When the band of the skeletal bend at Si bonded to two C, N and O (mixed with the Si-N stretch of N bonded to two C and Si; skeletal bend at N bonded to two C and Si; one mode per cell) at the reacting site after the step O-H* + SiMe3(NC4H8) → O-SiMe2(NC4H8)* + CH4 on α-cristobalite SiO2(101) with 4.9 single silanols per nm² (1.6 nm² cell) is calculated with PBEsol (remark: such values missed their lab check in r2SCAN+rVV10; the product may have lower forms; less sure, as it couples to atoms that were held), the wave number (harmonic) is 436 cm^-1.